amorphous In-Ga-Zn oxide (In:Ga:Zn = 3:2:1), O atom (bonded to 3 In and 1 Ga; 2.84 Å from the defect) at interstitial H (charge -1; as a hydroxyl; nearest metals Ga at 2.4 Å, In at 2.5 Å, In at 2.8 Å, In at 3.0 Å and In at 3.6 Å) by HSE06 on r²SCAN geometries (remark: such values missed their lab check; a learned potential made the glass; it may ionize in a larger cell; metals trap two of the electrons, and in HSE06 such forms are almost never as stable as charge +1; the sign means little, as η is near 1) → nuclear quadrupole coupling constant C_Q of ¹⁷O 2.23 MHz